LDA+SOC run on Pu2Pd2In (space group P4/mbm) (remark: not the ground state) finished: net magnetic moment μ = 1.87 μB/atom
DFT-LDA run on hcp Ru (space group P63/mmc), V substituting for Ru, 6.25% V finished: N(E) within ~0.4 eV of E_F = 0.833 states/eV per atom
vdW-DF3-opt2 run on Rh2Cd5 (space group Pbam), neutral Ar interstitial, 28-atom cell finished: N(E) within ~0.4 eV of E_F = 0.381 states/eV per atom
HSE run on (001) AuAgSn₂ surface (space group P2₁/m, #11), t_film = 7.0 Å finished: WF = 3.98 eV
r²SCAN run on Cu2In3 (space group P-3m1), neutral In vacancy (6-fold site), 30-atom cell finished: average outward displacement of the defect's nearest neighbors = -0.018 Å, greatest distance moved by any host atom = 0.171 Å
HISS run on (010) ordered Cd₀.₅Hg₀.₅Se surface (space group Cm, #8), t_film = 8.7 Å finished: electron affinity = 4.35 eV
GGA-PBEsol run on Ta3B2 (space group P4/mbm), Ti substituting for Ta (12-fold site), 1 in 18 finished: ΔE_sub = -0.12 eV
r²SCAN run on FeRhNi₆ (space group P6̄m2, #187), neutral Fe on the Ni site (FeNi) (site 2 of 2), periodic cell with 24 atoms finished: average outward displacement of the defect's nearest neighbors = 0.007 Å, greatest distance moved by any host atom = 0.014 Å
HSE run on ScHf5C6 (space group C2/m), (010) surface, 14.7 Å film (remark: doubtful: it includes the strain energy of another functional's geometry) finished: surface energy per unit area = 3.71 J/m^2
r²SCAN run on AuCoF₆ (space group P1̄, #2), 2D sheet, 3-layer stack finished: maximum local spin moment = 3.034 Bohr magnetons
MACE-MPA-0 (machine-learned potential) run on PtCu3 (space group Fmmm) finished: bulk modulus B_0 = 156 GPa
HSE run on Pt₂Pd₇ (space group P6̄2m, #189), neutral Pt on the Pd site (PtPd) (11-fold site), palladium-rich, 27 atoms/cell (remark: doubtful: it includes the strain energy of another functional's geometry) finished: E_f = -0.24 eV
WC run on Mg₂HgZnSe₂S₂ (space group C2, #5) finished: longitudinal wave velocity of the polycrystalline aggregate = 4.150 km/s, transverse elastic wave velocity in the polycrystal = 1.887 km/s, Debye temperature Θ_D from the average sound velocity = 218.4 K
PBEsol+D3(BJ)+U run on In₂Al₄N₅As (space group P3m1, #156) finished: theoretical gap between the highest occupied and lowest unoccupied levels = 0.000 eV
r²SCAN run on (001) Ir₄InSe₈ surface (space group F4̄3m, #216), t_film = 5.3 Å finished: surface energy per unit area = 0.51 J/m^2
GGA-PBEsol run on CsCl-type plutonium selenide, neutral Se vacancy (VSe), periodic cell with 32 atoms finished: average outward displacement of the defect's nearest neighbors = 0.057 Å, greatest distance moved by any host atom = 0.117 Å